{"formula": "antipolar orthorhombic (Pbca) ZrO2 with N on 3.12% of the anion sites and compensating vacancies on 1.56% of the O sites", "case": "clamped to the polar phase's (001) plane at +2% biaxial strain, in its own lowest orientation, Zr32O61N2 cell", "xc": "GGA-PBEsol", "remark": "not checked against measurements", "calculated energy band gap (counting any defect levels) [eV]": 3.17}
{"formula": "Co(CH₂CHCH₂)(CO)₃ on Co/Si-terminated CoSi(100) with 5.1 preadsorbed CH₃ per nm²", "case": "in-plane cell area 1.56 nm²", "xc": "rev-vdW-DF2", "remark": "this method missed its lab check on clean surfaces", "surface binding energy of the adsorbate, Eb (negative if bound) [eV]": -1.22}
{"formula": "MgZnO₂:Hf (Pmc2₁, No. 26) with Hf substituting for 3.12% of the Zn (6.6×10²⁰ cm⁻³)", "case": "ordered alloy, neutral dopants in a periodic supercell, undoped r2SCAN lattice parameters, without SOC", "xc": "TASK on r2SCAN geometries", "remark": "not checked against measurements; the conduction band edge is ill-defined", "change in energy on doping of the lowest level arising from the conduction band edge splitting [eV]": -0.449, "spectral weight of the lowest CBM-derived level [%]": 56, "doping-induced shift of the second-lowest level of the split conduction band edge [eV]": 0.482, "spectral weight carried by the second-lowest level arising from the conduction-band-edge splitting [%]": 41}
{"formula": "cubic BAs", "sg": "F-43m", "case": "Be on B's site next to Si on B's site, in its lowest form at each charge", "xc": "HSE06 hybrid DFT", "remark": "not checked against measurements", "defect relaxation volume for q = 0 [Å³]": 18.9, "lowest (most negative or least positive) strain derivative of the formation energy among defect orientations, (001) biaxial tension, q = 0 [meV/%]": -267, "upper bound over defect orientations of the formation energy change per unit tensile biaxial strain in the (001) plane, defect charge 0 [meV/%]": -253, "minimum ∂E_form/∂ε over orientations, uniaxial tension along [110] with lateral relaxation, charge state 0 [meV/%]": -132, "highest slope of formation energy vs. tensile strain among defect orientations, uniaxial stress along [110], charge 0 [meV/%]": -118}
{"formula": "bare β-Si₃N₄ (101̄0) surface", "case": "surface N atom (bonded to 4 Si; 1.9 Å below the adsorbate-free surface's top heavy atom) beside intact adsorbed BCl3, coverage = 0.76/nm2", "xc": "PBEsol ΔSCF on r2SCAN+rVV10 geometries", "remark": "its lab check passed, but had no case like this; at best metastable, as a reacted form is lower; a bond of the surface opens", "BE(N 1s) relative to E_vac of the surface prior to adsorption (single-line experimental calibration) [eV]": 404.23, "EB(N 1s) − EB(substrate N 1s) [eV]": 0.57}
{"formula": "wurtzite ZnO", "sg": "P63mc", "case": "Ni on Zn's site, net spin 3 μB at charge +1 and 2 μB at charge 0", "xc": "r2SCAN + one-dimensional multiphonon theory with HSE06 coupling", "remark": "the carrier changes its orbital on the way; such values missed their lab check badly, and real capture can be far faster", "hole trapping cross-section at room temperature, direct multiphonon mechanism, trap charge 0 before capture [cm²]": 5.2e-15}
{"formula": "SiH₄(ads) → SiH₃(ads) + H(ads) on acetylacetonate-covered Mo(110) (2.3 ligands/nm²)", "case": "1.75 nm² cell, acac: acetylacetonate", "xc": "optB88-vdW//rev-vdW-DF2", "remark": "the same calculation in rev-vdW-DF2 missed its lab check on clean surfaces' barriers; the layer has a lower arrangement that the search missed; no saddle, as the path falls straight to the products", "proposed-path E_max relative to infinitely separated product adsorbates [eV]": 0.25, "maximum energy along the proposed reaction path, relative to the gas-phase reactant [eV]": -1.92}
{"formula": "YAl3N4", "sg": "Cm", "case": "Rh on Y's site, an ordered alloy, with the pure elements as reservoirs", "xc": "HSE06 hybrid DFT", "remark": "a hybrid suits this metal reservoir poorly; not checked against measurements", "defect formation energy with EF halfway between the VBM and CBM [eV]": 4.50, "defect charge state q (EF at midgap) [e]": 0.00, "ΔEf(q = +2) with the Fermi energy at the VBM [eV]": 2.00, "ΔEf(q = +1) with the Fermi energy at the VBM [eV]": 2.80, "ΔEf(q = 0) with the Fermi energy at the VBM [eV]": 4.50, "ΔEf(q = -1) with the Fermi energy at the VBM [eV]": 6.88}
{"formula": "α-cristobalite SiO₂(101) slab terminated by 4.9 single Si–OH groups per nm² of surface", "case": "etch step (*CH2)Si(CH3)3 + HF(g) → *CH3 + SiF(CH3)3(g) (HF breaking the last Si-C back bond), simulation cell of 1.63 nm²", "xc": "r2SCAN+rVV10", "remark": "not checked against measurements", "E_ads of the reactant (negative if bound) [eV]": -0.67, "reaction energy ΔEr (free reactants → free products) [eV]": -1.29, "reaction energy from separated reactants to separated products at the most favorable site found [eV]": -1.37, "energy of reaction from infinitely separated reactants to surface-bound products prior to desorption [eV]": -1.92, "energy required to desorb the volatile reaction product [eV]": 0.63}
{"formula": "baddeleyite (ZrO₂)", "case": "complex formed by a Nb-for-Zr substitution and a F-for-O substitution, lowest-energy configuration for each charge state", "xc": "DD-r2SCAN", "remark": "the supercell may bias an open shell's anisotropy; not checked against measurements", "biaxial strain coefficient of the formation energy, (001) plane, tensile strain positive, charge state q = 0 [meV/%]": 4, "slope of defect formation energy vs. axial tensile strain, uniaxial stress in the [100] direction, q = 0 [meV/%]": -26}
{"formula": "amorphous In₂O₃", "case": "hydroxyl's O at an O vacancy holding two H (charge +2)", "xc": "HSE06 ΔSCF on r2SCAN geometries", "remark": "a learned potential made the glass; without the cell's charged background, about 0.2 eV higher per unit of positive charge", "site-averaged O 1s CLS (7 sites, site BE minus mean O BE in the defect-free film) [eV]": 1.99, "lowest of 7 site-resolved oxygen 1s binding-energy shifts, with the oxygen mean in the defect-free film taken as zero [eV]": 1.48, "O 1s core-level binding energy shift relative to the O average in the defect-free film (maximum over 7 sites) [eV]": 2.68}
{"formula": "chlorinated monoclinic HfO2(-111), with 9.2 Cl per nm²", "case": "ligand transfer Cl* + CF3COOH → CF3COO* + HCl, which hands CF3COO to a top Hf atom (originally bonded to 4 O and 3 Cl), 1.31 nm² cell", "xc": "RPBE//r2SCAN+rVV10", "remark": "r2SCAN+rVV10 missed its lab check on barriers; a lower path may exist; includes the strain of a crowded layer", "intrinsic barrier from the adsorbed state [eV]": 1.52, "transition-state energy relative to the separated reactants [eV]": 1.57, "overall barrier height with desorption, max(Ej − Ei) for state j after state i [eV]": 1.57}